Computed values

[SevenNet-l3i5 (machine-learned potential)] Ag2Cu7Sn2In [P3m1, No. 156] (remark: without LO-TO splitting): highest optical phonon frequency at Γ = 176 cm-1
[PBE+D3(BJ)] CdHgPCl [Pmm2, No. 25], +1.2% (010) biaxial strain (remark: without LO-TO splitting): highest optical phonon frequency at Γ = 371 cm-1
[PBEsol+D3] Sb2S3, 2D slab, +1% in-plane biaxial strain (remark: without LO-TO splitting): highest optical phonon frequency at Γ = 289 cm-1
[PW91] CoSbS [P213, No. 198], -2.4% (001) biaxial strain (remark: without LO-TO splitting): highest optical phonon frequency at Γ = 356 cm-1